Calculated properties

Ga6Se5S (Cm), nanosheet, 2-layer stack; HISS (remark: doubtful); electron affinity (EA) 3.57 eV
Al2Ga3SbN3As3 (P31m), (10-10)-oriented surface, 15.4-Å-thick slab; DFT (r2SCAN); electron affinity (EA) 4.15 eV
MgCdSSe (P3m1), (11-20) surface, 6.3 Å film; hybrid DFT (HSE06); electron affinity (EA) 3.37 eV
BiMgRb (P4/nmm), (100)-oriented surface, 4.9-Å-thick slab; WC; electron affinity (EA) 2.09 eV
CuGeNO (Pmc21), (010)-oriented surface, 13.5-Å-thick slab; DFT (r2SCAN); electron affinity (EA) 4.76 eV
PdTi2S6 (P-1), nanosheet, 3-layer stack; r2SCAN+D3(BJ); electron affinity (EA) 5.36 eV
Cd2MgSe3 (Imm2), (010)-oriented surface, 6.4-Å-thick slab; DFT (PBEsol); electron affinity (EA) 4.05 eV
LaFI2 (P63/mmc), nanosheet, 4-layer stack; r2SCAN+D3(BJ); electron affinity (EA) 3.71 eV
HgCd2S3 (P3m1), (11-20)-oriented surface, 4.1-Å-thick slab; PBEsol+D3(BJ); electron affinity (EA) 3.67 eV
SnPb2MgSe4 (C2/m), (010)-oriented surface, 8.3-Å-thick slab; HSE12; electron affinity (EA) 3.12 eV
PtCaH4 (Immm), (100)-oriented surface, 9.6-Å-thick slab; TM; electron affinity (EA) 3.58 eV
Si3CGe2 (P3m1), (11-20) surface, 3.6 Å film; DFT (PBEsol); electron affinity (EA) 4.41 eV
ScLaO3 (P21/m), (001)-oriented surface, 19.2-Å-thick slab; HISS+SOC; electron affinity (EA) 1.28 eV
Al2CaSe4 (I422), (100)-oriented surface, 11.2-Å-thick slab; DFT (r2SCAN); electron affinity (EA) 3.12 eV
EuAgSeF, (101) film, about 11 Å thick, with Te for the outermost Se; hybrid DFT (HSE06) (remark: doubtful); electron affinity (EA) 3.77 eV
CdAs2 (P41212), (001)-oriented surface, 20.6-Å-thick slab; hybrid DFT (HSE06); electron affinity (EA) 3.24 eV